DFT results

When 3C-SiC (F-43m) with Mg on 1.56% of the C sites (7.6×10²⁰ cm⁻³) (periodic array of neutral dopants, at the undoped r2SCAN lattice, site symmetry 3m, no spin-orbit coupling) is calculated with HSE06 on r2SCAN geometries (remark: not checked against measurements; another form is close in energy, and other methods may prefer it), the dopant scattering potential for holes (rms matrix element times cell volume, between states 0.62 Å⁻¹ apart and 0.14 eV from the band edge) is 16 eV Å³.